Calculated properties

According to HSE06 + SOC, InAs/GaSb, coherently strained to (110)-oriented InAs has a conduction-band edge of GaSb above that of InAs of 0.948 eV, a valence-band edge of InAs above that of GaSb of -0.629 eV, a calculated band gap E_g of InAs of 0.300 eV and a calculated band gap E_g of GaSb of 0.619 eV. In the lab, the interface of GaSb with InAs shows a conduction band offset of 0.88 eV (in size) and a valence band offset of 0.51 eV (in size). According to a dielectric-dependent hybrid + SOC, K0.5Ag0.5Ta0.5Nb0.5O3/Ba0.5Sr0.5TiO3 on SrTiO3(001) (remark: this method failed a lab check: barrier for electrons) has a conduction-band edge of Ba0.5Sr0.5TiO3 above that of K0.5Ag0.5Ta0.5Nb0.5O3 of 0.158 eV. According to HSE06 + SOC, CdSSe (Se content 12.5%)/Zn0.4375Cd0.5625S0.6875Te0.3125, coherently strained to (110)-oriented InP has a conduction-band edge of Zn0.4375Cd0.5625S0.6875Te0.3125 above that of CdS0.875Se0.125 of 0.293 eV and a calculated band gap E_g of CdS0.875Se0.125 of 1.96 eV. At the HSE06 + SOC level, AlGaAs (Al content 56.25%)/AlGaAs (Al content 62.5%), coherently strained to (001)-oriented GaAs shows a conduction-band edge of Al0.625Ga0.375As above that of Al0.5625Ga0.4375As of -0.0360 eV, a valence-band edge of Al0.5625Ga0.4375As above that of Al0.625Ga0.375As of 0.0346 eV, a calculated band gap E_g of Al0.5625Ga0.4375As of 1.96 eV and a calculated band gap E_g of Al0.625Ga0.375As of 1.95 eV. At the a dielectric-dependent hybrid + SOC level, SrTiO3/PbSnO3, coherently strained to (001)-oriented BaTiO3 (remark: this method failed a lab check: barrier for electrons) shows a conduction-band edge of PbSnO3 above that of SrTiO3 of 0.00626 eV. According to HSE06 + SOC, GaAs/Al0.6875Ga0.3125As0.3125P0.6875, coherently strained to (001)-oriented GaAs has a conduction-band edge of Al0.6875Ga0.3125As0.3125P0.6875 above that of GaAs of -0.0562 eV, a valence-band edge of GaAs above that of Al0.6875Ga0.3125As0.3125P0.6875 of 0.598 eV, a calculated band gap E_g of GaAs of 1.30 eV and a calculated band gap E_g of Al0.6875Ga0.3125As0.3125P0.6875 of 1.85 eV. According to HSE06 + SOC, InAlP (In content 75%)/InP, coherently strained to (110)-oriented In0.75Al0.25P has a conduction-band edge of InP above that of In0.75Al0.25P of -0.285 eV, a valence-band edge of In0.75Al0.25P above that of InP of -0.243 eV, a calculated band gap E_g of In0.75Al0.25P of 1.96 eV and a calculated band gap E_g of InP of 1.43 eV. According to HSE06 + SOC, InGaSb (In content 37.5%)/InGaSb (In content 18.75%), coherently strained to (001)-oriented GaSb has a conduction-band edge of In0.1875Ga0.8125Sb above that of In0.375Ga0.625Sb of 0.0323 eV, a valence-band edge of In0.375Ga0.625Sb above that of In0.1875Ga0.8125Sb of 0.0640 eV, a calculated band gap E_g of In0.375Ga0.625Sb of 0.329 eV and a calculated band gap E_g of In0.1875Ga0.8125Sb of 0.425 eV. At the HSE06 + SOC level, In0.125Al0.875N/Al0.5625Ga0.4375N on GaN(0001) shows a conduction-band edge of Al0.5625Ga0.4375N above that of In0.125Al0.875N of 0.00631 eV, a calculated band gap E_g of In0.125Al0.875N of 4.34 eV and a calculated band gap E_g of Al0.5625Ga0.4375N of 4.22 eV. At the HSE06 + SOC level, ZnO/Mg0.375Cd0.25Zn0.375O on ZnO(10−10) shows a conduction-band edge of Mg0.375Cd0.25Zn0.375O above that of ZnO of -0.115 eV, a calculated band gap E_g of ZnO of 2.47 eV and a calculated band gap E_g of Mg0.375Cd0.25Zn0.375O of 2.71 eV. According to HSE06 + SOC, In0.125Al0.875As0.875P0.125/In0.8125Al0.1875As0.125P0.875, coherently strained to (001)-oriented InP has a conduction-band edge of In0.8125Al0.1875As0.125P0.875 above that of In0.125Al0.875As0.875P0.125 of -0.152 eV, a valence-band edge of In0.125Al0.875As0.875P0.125 above that of In0.8125Al0.1875As0.125P0.875 of 0.105 eV, a calculated band gap E_g of In0.125Al0.875As0.875P0.125 of 1.62 eV and a calculated band gap E_g of In0.8125Al0.1875As0.125P0.875 of 1.57 eV. According to HSE06 + SOC, GaAs/InAlP (In content 81.25%), coherently strained to (001)-oriented GaAs has a conduction-band edge of In0.8125Al0.1875P above that of GaAs of 0.104 eV, a valence-band edge of GaAs above that of In0.8125Al0.1875P of 0.465 eV, a calculated band gap E_g of GaAs of 1.30 eV and a calculated band gap E_g of In0.8125Al0.1875P of 1.87 eV.